- rhombohedral N2 Si1 Zn1 (R3m), (0001)-plane biaxial strain: +1.5%: PBE (remark: without LO-TO splitting) maximum zone-center phonon frequency (no LO-TO splitting) 969 cm^-1
- VCoSi (Pnma), -3% biaxial strain in the (100) plane: RPBE near-Fermi-level density of states (DOS, window half-width ≈ 0.4 eV) 0.693 states/eV per atom
- rutile SnO2 (P4_2/mnm): PBE0@PBE calculated band gap 3.69 eV; vs experiment: band gap = 3.6 eV (tetragonal)
- trigonal Cd1 Mg2 Se4 Zn1 (P3m1): BLYP+D3(BJ) elastic tensor component C13 38.12 GPa, elastic tensor component C33 91.76 GPa, elastic tensor component C44 12.34 GPa, Hill-averaged Poisson ratio 0.369, aggregate compressional wave velocity V_P 4.134 km s⁻¹, polycrystalline shear wave velocity 1.886 km s⁻¹
- tetragonal C1 Hf3 N5 Nb3 (P4mm): PET-OMat-S (machine-learned potential) mean atomic volume 11.5 Å^3/atom
- orthorhombic Au1 Rb1 Se1 (Cmcm), +3% shear, axes [001] and [010]: PBE0@PBE calculated lowest direct bandgap 3.515 eV
- cubic Ca1 O6 Sn2 Sr1 (Fm-3m), pressure: 7.5 GPa: HSE06@PBE calculated lowest direct bandgap 3.903 eV
- Hg2SeTe (P4/mmm): AM05 mean atomic volume 25.3 Å^3/atom
- trigonal Co1 Rh1 (P3m1): LDA (remark: not the ground state; doubtful: it includes the strain energy of another functional's geometry) ΔE_f 0.13 eV per atom
- FeAlNP (P3m1): PW91 (remark: not the ground state) calculated band gap 0.00 eV
- tetragonal Ta3 W1 (P4/mmm): PET-OMat-S (machine-learned potential) bulk elastic modulus 207 GPa
- VMoN2 (P-3m1): revTPSS ΔE_f -0.80 eV per atom
- orthorhombic In2 N1 P1 (Pmc2_1), uniaxial [100] strain of -1%: LDA (remark: doubtful: so small a gap may close between the k-points) calculated band gap 0.02 eV
- monoclinic Cr1 F3 Mo1 N3 (Cm): PBEsol magnetic moment 0.12 μ_B/atom
- Ga2 Se2 Te1, atomically thin sheet: LDA near-Fermi-level density of states (DOS, window half-width ≈ 0.2 eV) 0.301 states/eV per atom
- Hf2SnO6 (I4/mmm), at 4 GPa: r2SCAN mean atomic volume 10.6 Å^3/atom